Simulation summary

Within r²SCAN+rVV10, Sr2IrAl (#160) is found to have a largest principal value of the plasma frequency tensor of 3.59 eV.
Within r²SCAN+rVV10, CsBaSr2 (#225) is found to have a largest principal value of the plasma frequency tensor of 1.60 eV.
LiIrIn2 (#225) was studied in r²SCAN+rVV10, where its largest principal value of the plasma frequency tensor equals 7.18 eV.
Within r²SCAN+D4, YBi2Se4 (#166) is found to have a largest principal value of the plasma frequency tensor of 2.77 eV, a resistivity × mean free path (ρλ) of 32.4 10⁻¹⁶ Ω m², a ρλ along the best axis of 24.8 10⁻¹⁶ Ω m² and a product of bulk resistivity and mean free path along the least favourable axis of 83.9 10⁻¹⁶ Ω m².
ordered Mg0.5Hg0.5In (#123) was studied in r²SCAN+rVV10, where its largest principal value of the plasma frequency tensor equals 9.62 eV.
Within r²SCAN+rVV10, Nb2O3F3 (#164) is found to have a largest principal value of the plasma frequency tensor of 2.27 eV.
MgZnIn2 (P4/mmm) was studied in r²SCAN+rVV10, where its largest principal value of the plasma frequency tensor equals 10.24 eV.
Sb2Te (#164) was studied in r²SCAN+D4, where its largest principal value of the plasma frequency tensor equals 9.36 eV, its resistivity × mean free path (ρλ) equals 8.6 10⁻¹⁶ Ω m², its ρλ along the best axis equals 8.0 10⁻¹⁶ Ω m² and its product of bulk resistivity and mean free path along the least favourable axis equals 9.0 10⁻¹⁶ Ω m².